Calculated properties

Task: estimate the PBEsol result for Li2Ir (P6/mmm).
Answer: atomic volume 13.0 A^3/atom

Q: What does r2SCAN give for SrLaGaSnO6 (Pc)?
A: The atomic volume is 12.6 A^3/atom.

Q: What does r2SCAN give for rhenium aluminum germanide (Re<sub>4</sub>Al<sub>7</sub>Ge) (No. 153)?
A: The atomic volume is 14.3 A^3/atom.

Task: estimate the r2SCAN result for strontium cadmium oxide (Sr<sub>3</sub>Cd<sub>2</sub>O<sub>5</sub>) (No. 166).
Answer: atomic volume 15.3 A^3/atom